First-principles data

Co (#194), (0001) cleavage through a layer of substitutional Cd on Co sites, Cd areal density 4.78 nm⁻², i.e. 1 per 4 in-plane primitive cells, uncharged cell, interlayer spacing 1.98 Å at the cut; r2SCAN+rVV10 on rescaled PBEsol geometries (remark: the same calculation in PBEsol missed its lab check); change in relaxed work of separation per Cd atom (bulk-to-surface segregation energy, negative if embrittling): -2.10 eV; relaxed (W_sep − W_sep,pure)/W_sep,pure: -31.4 %